Simulation summary

PET-OMat-S (machine-learned potential) gives YTiPt4Al2 (P-6m2) a lowest ω_opt(Γ) (< 0 if imaginary) of 51.96 1/cm. DFT (PBEsol) predicts that Ta5Mo (P4/mmm) has a lowest ω_opt(Γ) (< 0 if imaginary) of 50.45 1/cm. r2SCAN meta-GGA gives BaAgSn (P-6m2) a mean density of states in a window of roughly ±0.2 eV centred on EF of 0.485 states/eV per atom, an avg. Fermi velocity vF of 5.026 10⁵ m/s, a direction-averaged Drude plasma frequency of 3.484 eV, a basal-plane Drude plasma energy ħω_p of 2.885 eV, a bare c-axis plasma frequency ωp,c of 4.446 eV and an orientationally averaged ρλ figure of merit of 24.91 10⁻¹⁶ Ω m². DFT-LDA predicts that Ta2Hf2GeSi (P4mm) (remark: doubtful: it includes the strain energy of another functional's geometry) has a formation energy of -0.3 eV/atom. DFT-LDA predicts that Sc2O2Te (P-3m1) (remark: doubtful: it includes the strain energy of another functional's geometry) has a formation energy of -3.0 eV/atom. DFT (PBEsol) gives tetragonal BaO2 (I4/mmm) (-0.75% [001] uniaxial strain) an E_strain of 0.392 meV atom⁻¹ and a σ (uniaxial, tension positive) of -1.075 GPa. HSE12 gives B19 TiPd a lowest ω_opt(Γ) (< 0 if imaginary) of 81.46 1/cm. r2SCAN meta-GGA predicts that NiZrF6 (R-3) (remark: doubtful: the cell may not be fully relaxed) has a lowest ω_opt(Γ) (< 0 if imaginary) of -31.05 1/cm. TM gives V3P (Pm-3n) a mean density of states in a window of roughly ±0.2 eV centred on EF of 0.660 states/eV per atom. HSE06 hybrid DFT gives Ag3SbSe3 (R3c) a calculated electronic band gap of 1.5 eV. DFT (PBEsol) gives Lu2CrO6 (I-42m) (+3% shear strain between [110] and [001]) an E_strain of 0.892 meV atom⁻¹ and a shear component of the stress tensor of 0.747 GPa. vdW-DF-cx predicts that VMo3Cu4Al4 (I4mm) (remark: doubtful: it includes the strain energy of another functional's geometry) has a ΔE_mix vs. P4/nmm VCuAl and P4/nmm MoCuAl of 2.934 meV atom⁻¹.